Calculated properties

Formula, Space group, System, Functional, Remark, Substitution energy [eV]
La2YScO6, No. 146, "lanthanum-site titanium (site 2 of 2), site fraction 1/6", PBEsol, -, 1.4
Ta3V2N5, No. 187, "nitrogen-site carbon (site 1 of 3), site fraction 1/20", r²SCAN, -, 1.9
tetradymite-type Bi2Te2Se, R-3m, "I substituting for Se, 1 in 7", HSE06+D3(BJ), doubtful: it includes the strain energy of another functional's geometry, 0.5
NbRh2Al3, No. 123, "aluminum-site zinc (8-fold site), site fraction 1/12", PET-MAD-S 1.6 (machine-learned potential), -, 1.0
GaAl3PAs3, No. 156, "phosphorus-site antimony, site fraction 1/4", r2SCAN+D3(BJ), -, 1.3
6H-BaRuO3, P63/mmc, "Lu substituting for Ba (site 2 of 2), 1 in 6", r²SCAN, -, -0.2
Hf2Ge, No. 140, "germanium-site indium, site fraction 1/8", PBEsol+SOC, -, 2.1
Y4Au3Zn, No. 123, "zinc-site nickel, site fraction 1/4", r²SCAN, -, 0.3
CdRh2O4, No. 141, "rhodium-site platinum, site fraction 1/8", PBEsol, -, 1.6
ordered Ba0.75Sr0.25, No. 187, "barium-site lanthanum (next to 12 Ba), site fraction 1/27", WC, doubtful: it includes the strain energy of another functional's geometry, -0.2
RuCuAl2, No. 225, "aluminum-site cadmium, site fraction 1/16", rev-vdW-DF2, -, 1.7
Sc2ZrN2, R-3m, "In substituting for Sc, 1 in 14", r2SCAN+SOC, -, 1.7
β-Al2TiO5, -, "aluminum-site arsenic, site fraction 1/12", PBEsol, -, 6.1
La3AgSnS7, No. 173, "sulfur-site bromine (site 3 of 3), site fraction 1/28", r²SCAN, "doubtful: a missing or small moment may come from starting with too little spin, or none", 1.1
In7GaAs5Sb3, No. 6, "arsenic-site selenium (site 4 of 5), site fraction 1/10", optB88-vdW, doubtful: it includes the strain energy of another functional's geometry, -0.2
Ca3Cu3Zn8, No. 12, "zinc-site nickel (5-fold site), site fraction 1/16", PBEsol, -, 0.3
In2GaPAs2, Pm, "Ge substituting for As (site 4 of 4), 1 in 8", r²SCAN, -, 1.4
Co2FeAl, No. 225, "aluminum-site cadmium, site fraction 1/8", r²SCAN, -, 2.9
Cd6STe5, No. 21, "tellurium-site arsenic (site 1 of 3), site fraction 1/20", r²SCAN, "doubtful: a missing or small moment may come from starting with too little spin, or none", 1.7
VCrIr6, No. 187, "iridium-site palladium (site 2 of 2), site fraction 1/18", PBEsol, -, 0.7
Mo3Zn, No. 223, "zinc-site cadmium, site fraction 1/8", r²SCAN, -, 1.4
LaRh3, C2/m, "Pt substituting for Rh (site 3 of 3), 1 in 27", SOGGA, doubtful: it includes the strain energy of another functional's geometry, -0.8
rocksalt MgSe, -, "magnesium-site phosphorus, site fraction 1/16", r²SCAN, -, 4.9
LaNiGe3, I4mm, "Al substituting for Ge (5-fold site), 1 in 15", PBEsol, -, 0.1
CdSnP2 chalcopyrite, -, "phosphorus-site fluorine, site fraction 1/16", PET-MAD-S 1.6 (machine-learned potential), -, -2.0
TiIrGe, No. 187, "germanium-site gallium, site fraction 1/12", r2SCAN+D3(BJ)+SOC, -, 0.0
hexagonal Ni3Sn, -, "tin-site gallium, site fraction 1/6", PBEsol, -, -0.2
beta-As2Te3, No. 166, "tellurium-site yttrium (3-fold site), site fraction 1/21", r2SCAN+D3(BJ), -, -2.1
Cd5ZnSe6, No. 1, "cadmium-site indium (site 1 of 5), site fraction 1/10", vdW-DF2, doubtful: it includes the strain energy of another functional's geometry, 0.6
Mg2Ir5B2Ge, No. 127, "boron-site gallium, site fraction 1/8", PET-OMat-S (machine-learned potential), -, 2.1
ilmenite CdSnO3, -, "oxygen-site fluorine, site fraction 1/24", SevenNet-l3i5 (machine-learned potential), -, -0.8
Ba4B2N4O, No. 64, "boron-site germanium, site fraction 1/8", PBEsol, -, 4.0